Simulation summary

* Ga5Al3N6As2 in P3m1, neutral N vacancy (site 3 of 6), 48-atom cell, from the pure elements: r²SCAN+SOC defect formation energy 1.35 eV
* Hf₂Zr₂Co₂In₅ in #10, neutral Zr vacancy, 33-atom supercell, referenced to the pure elements: r2SCAN meta-GGA defect formation energy 2.64 eV
* YPdGa₂Al₄ in #123, neutral interstitial Y, 32-atom supercell, referenced to the pure elements: optB88-vdW (remark: doubtful: it includes the strain energy of another functional's geometry) defect formation energy 2.82 eV
* ordered Sc₃.₅Ga₁.₅N in #65, neutral Ga vacancy (next to 2 Ga and 10 Sc), 24-atom supercell, referenced to the pure elements: optB88-vdW (remark: doubtful: it includes the strain energy of another functional's geometry) defect formation energy 2.88 eV
* HfTi₄N in #2, neutral Ti vacancy (13-fold site), 36-atom supercell, referenced to the pure elements: SevenNet-l3i5 (machine-learned potential) defect formation energy 2.03 eV
* Sc₂C₃N₆ in #12, neutral O interstitial, 33-atom supercell, referenced to the pure elements: r²SCAN+rVV10 defect formation energy 0.49 eV
* Hf₃Ta₂Ga₃ in #162, neutral Ga vacancy, 48-atom supercell, referenced to the pure elements: DFT (PBEsol) defect formation energy 3.67 eV
* Mg₂RuCoSb₂ in #15, neutral Mg-on-Co antisite defect, 24-atom supercell, referenced to the pure elements: PET-OMat-S (machine-learned potential) defect formation energy 0.58 eV
* SrCu₂SnSb₂ in #164, neutral Cu vacancy, 24-atom supercell, referenced to the pure elements: BEEF-vdW (remark: doubtful: it includes the strain energy of another functional's geometry) defect formation energy 0.01 eV
* BaMg₆Ag₂ in #123, neutral Mg-on-Ag antisite defect, 36-atom supercell, referenced to the pure elements: DFT (PBEsol) defect formation energy 0.54 eV
* SnGe5Te6 in Pm, neutral Te vacancy (site 1 of 4), 24-atom cell, from the pure elements: PET-MAD-S 1.6 (machine-learned potential) defect formation energy 1.60 eV
* Sr₂Pd₄Zn₅ in #69, neutral Pd vacancy, 33-atom supercell, referenced to the pure elements: SCAN+rVV10 (remark: doubtful: it includes the strain energy of another functional's geometry) defect formation energy 1.70 eV